HCOOH* + Cl* -> HCOO* + HCl* on Mo (321) | harmonic transition-state theory on RPBE//rev-vdW-DF2 | log10 of the forward rate constant in s⁻¹ (200 °C, per site at unit coverages): -3.1 | log10 of the forward rate constant in s⁻¹ (300 °C, per site at unit coverages): -0.3 | log10 of the forward rate constant in s⁻¹ (400 °C, per site at unit coverages): 1.7 | log10 of the backward rate constant in s⁻¹ (300 °C, per site at unit coverages): 9.3
the reaction Ru(cod)(CO)3* → Ru(cod)(CO)2* + CO* on Ru(0001), cod: 1,5-cyclooctadiene | harmonic transition-state theory on r2SCAN+rVV10//rev-vdW-DF2 (remark: the same calculation in rev-vdW-DF2 missed its lab check on barriers; a ligand is bound by another atom than usual; the saddle is mainly another motion than the bond's breaking) | log10 of the forward rate constant in s⁻¹ (200 °C): 12.2 | log10 of the forward rate constant in s⁻¹ (300 °C): 12.4 | log10 of the forward rate constant in s⁻¹ (400 °C): 12.6